First-principles data

| compound | space group | case | theory | remark | result |
|---|---|---|---|---|---|
| In3Y4BN8 | P3m1 | at 10 GPa | DFT-PBEsol | - | computed band gap 0.35 eV |
| copper cadmium gallium selenide CuCd2GaSe4 | Pmn2_1, orthorhombic | - | GW (G0W0@r²SCAN) | doubtful | extinction coefficient at 589 nm 0.236 |
| hafnium tantalum selenide HfTaSe4 | C2/m, monoclinic | - | rev-vdW-DF2 | - | density of states within about 0.2 eV of the Fermi level 0.359 states/eV per atom |
| C2H6Cd | P21/c | at 4 GPa | r²SCAN+D3(BJ) | - | lowest optical phonon at the zone centre (negative if imaginary) 38.59 cm⁻¹ |
| Fe-Ni compound Fe3Ni | Immm, orthorhombic | at 8 GPa | DFT-PBEsol | - | longest distance from Fe to its first shell of neighbours 2.856 Å; change in volume -3.805 % |
| Hg-Cu compound HgCu5 | P4/mmm, tetragonal | - | PET-MAD-S 1.6 (machine-learned potential) | - | volume 13.1 Å³ per atom |
| Ni-Ag-Al compound Ni2AgAl4 | R-3m, rhombohedral | - | DFT-PBEsol | - | elastic constant C33 181.8 GPa; elastic constant C44 45.88 GPa; Poisson's ratio (Hill average) 0.386; longitudinal speed of sound in a polycrystal 5.178 km/s; transverse speed of sound in a polycrystal 2.230 km/s; elastic Debye temperature 299.8 K |
| Cu2CaSiTe3S | Pc, monoclinic | - | DFT-r2SCAN | - | formation energy -0.62 eV per atom |
| Mn-Ru compound MnRu | Pm-3m, cubic | on the lattice of MnFe | PBEsol+SOC | - | density of states within about 0.2 eV of the Fermi level 0.979 states/eV per atom; largest spin moment on one atom 2.388 μB; largest orbital moment on one atom, in size 0.020 μB |
| tantalum indium fluoride TaInF3 | Pm-3m, cubic | - | DFT-PBEsol | doubtful: a missing or small moment may come from starting with too little spin, or none | formation energy -1.46 eV per atom |
| Hf4O4TeS3 | Pmm2, orthorhombic | - | HSE06+D3 | - | density 9.884 g/cm³; mean distance to the nearest neighbour 2.337 Å; lattice constant a 3.562 Å; lattice constant b 7.189 Å; lattice constant c 6.572 Å |
| Ag-Al compound Ag8Al | I4/mmm, tetragonal | - | PET-OMat-S (machine-learned potential) | - | shear modulus (Hill average) 22.31 GPa; Young's modulus (Hill average) 61.75 GPa; elastic constant C11 130.5 GPa; elastic constant C12 55.10 GPa; elastic constant C13 81.22 GPa; elastic constant C33 103.0 GPa |
| TiNbCo2Si4 | P-4m2 | - | HSEsol | doubtful: the average over energy may be far from the value at the Fermi level itself, and can even change the other way | density of states within about 0.2 eV of the Fermi level 0.452 states/eV per atom |
| lithium tantalum sulfide LiTaS3 | Pnma, orthorhombic | - | evGW0@r²SCAN | - | computed band gap 1.36 eV |
| Mn3C | Pnma | - | DFT-r2SCAN | - | refractive index at 589 nm 3.858; refractive index at 193 nm 1.671 |
| zirconium tantalum carbide Zr2Ta2C3 | C2/m, monoclinic | at 3 GPa | DFT-PBEsol | - | computed band gap 0.00 eV |
| pentacopper silicide | P-62m, hexagonal | - | DFT (LDA) | - | density of states within about 0.2 eV of the Fermi level 0.315 states/eV per atom |
| iron titanium silicide FeTi2Si2 | C2/m, monoclinic | -3% biaxial strain in the (001) plane | r²SCAN+rVV10 | - | computed band gap 0.00 eV |
| Co7RhNi2 | P3m1 | - | SevenNet-l3i5 (machine-learned potential) | - | lowest optical phonon at the zone centre (negative if imaginary) 38.38 cm⁻¹ |
| SrCu2O2 | I41/amd | - | DFT (LDA) | - | volume 13.8 Å³ per atom |
| Zr6Sc2SO | Fm-3m, cubic | - | TM | - | density of states within about 0.2 eV of the Fermi level 0.575 states/eV per atom |
| Ni-Ag-Cu-Sn compound Ni3Ag2CuSn2 | Pm, monoclinic | - | DFT-r2SCAN | - | computed band gap 0.00 eV |
| Mo-Ru-Co compound MoRuCo | Amm2, orthorhombic | +0.5% biaxial strain in the (001) plane | DFT-r2SCAN | - | lattice constant a 4.245 Å; lattice constant b 2.683 Å; lattice constant c 13.81 Å; density 10.80 g/cm³; mean distance to the nearest neighbour 2.566 Å; shortest distance from Mo to its first shell of neighbours 2.551 Å |
| Nb-Mn-Pt-Al compound NbMnPt4Al2 | P4/mmm, tetragonal | - | DFT-r2SCAN | not the ground state | computed band gap 0.00 eV |
| Fe-Pt-Pd-Ag compound Fe6PtPdAg2 | P4mm, tetragonal | - | MACE-MPA-0 (machine-learned potential) | - | shear modulus (Hill average) 56.88 GPa; Young's modulus (Hill average) 150.4 GPa; elastic constant C11 237.1 GPa; elastic constant C12 66.19 GPa; elastic constant C13 123.2 GPa; elastic constant C33 170.1 GPa |
| lanthanum copper fluoride LaCuF6 | R-3, rhombohedral | - | DFT-HSE06 | - | net magnetic moment 0.25 μB per atom |
| C18H10Cl2As2 | P21/c | - | DFT (LDA) | - | computed band gap 2.66 eV |
| Ru-Ir-Ni compound Ru7IrNi2 | P3m1, trigonal | - | DFT-HSE06 | - | density of states within about 0.2 eV of the Fermi level 0.669 states/eV per atom |
| Na2SiSe3 | Cmc2_1, orthorhombic | - | SevenNet-0 (machine-learned potential) | without LO-TO splitting | highest zone-center phonon frequency 439 cm⁻¹ |
| ordered Cd0.8Zn0.2S0.6Te0.4 | Cm, monoclinic | - | DFT-r2SCAN | - | volume 27.8 Å³ per atom |
| Al3NiCoPdHf3 | P-6, hexagonal | - | DFT-r2SCAN | - | density 9.769 g/cm³; mean distance to the nearest neighbour 2.534 Å; lattice constant a 7.037 Å; lattice constant c 3.331 Å; mean distance from the Ni site to its 6 nearest neighbours 2.420 Å |
| manganese ruthenium silicide MnRu5Si4 | P4/mmm, tetragonal | - | DFT-r2SCAN | not the ground state | elastic Debye temperature 489.2 K |